DFT results

| Crystal | Space group | Theory | Result |
|---|---|---|---|
| ErFe3(BO3)4 | R32 | r2SCAN+U | avg. Bader vol. (Er) 13.2 Å³; avg. Bader vol. (Fe) 7.6 Å³; avg. Bader vol. (B) 1.5 Å³; avg. Bader vol. (O) 13.0 Å³ |
| Al1 Au2 Ca1 Ga1 | P4/nmm, no. 129 | DFT (r2SCAN) | avg. Bader vol. (Ca) 14.4 Å³; avg. Bader vol. (Au) 30.3 Å³; avg. Bader vol. (Ga) 16.6 Å³; avg. Bader vol. (Al) 9.3 Å³ |